## polar orthorhombic (space group No. 29) Hf0.5Zr0.5O2 co-substituted with Gd (6.25% of cation sites) and Ga (6.25% of cation sites) plus compensating O-site vacancies (3.12% of O sites), stress-free, one quasi-random Hf14Zr14Gd2Ga2O62 cell, uniform polarization reversal with oxygen crossing the cation planes, through Pbcm
r²SCAN results
remark: not checked against measurements; includes an atom's hop to another site
energy barrier for polarization reversal: 167.5 meV per formula unit
reaction energy of polarization switching, E_final − E_initial, without dopant rearrangement: 5.6 meV per formula unit
½ΔP on switching, c-axis component: 72.0 μC/cm²

## the aqueous cleavage of the Si-O bond of Si(CH(CH3)2)(OH)2-OSiH3 (a cluster model of a low-k film or a silane's monolayer) by F⁻, 3 further explicit waters, etchant at 1 mol/L, associative path
LC-ωPBE-D3(BJ)/SMD//B3LYP-D4 results
remark: this method missed its lab check
Gibbs energy change ΔG for forming the prereaction complex from the separated reactants at 25 °C: 25.3 kJ/mol
ΔG of TS1 for Si-F bond formation at 25 °C with respect to the separate reactants: 61.5 kJ/mol
G(adduct intermediate) − G(separated reactants) at 25 °C: 61.0 kJ/mol
Gibbs energy of the Si–O cleavage transition state (TS2) at 25 °C measured from the reactants at infinite separation: 82.8 kJ/mol
relative free energy of the product complex (PC) at 25 °C, with the sum of the isolated reactants set to zero: 46.6 kJ/mol

## the reaction Al(C2H5)Cl* → Al(C2H5)* + Cl* on Al/Ir-terminated IrAl(110)
optB88-vdW//rev-vdW-DF2 results
remark: this method puts whole depositions too far uphill
ΔE of reaction with adsorbates at infinite separation: 0.21 eV

## Pca2_1 HfO2 (101) slab in vacuum (8 cation layers), polar axis c, with 1 × (3 O replaced by 2 N) on each face per 36 Å² cell, faces named by its polarization as cut
PBEsol on r2SCAN+rVV10 geometries results
remark: not checked against measurements
parent-crystal ΔE vs. bulk monoclinic (P21/c): 60.0 meV per cation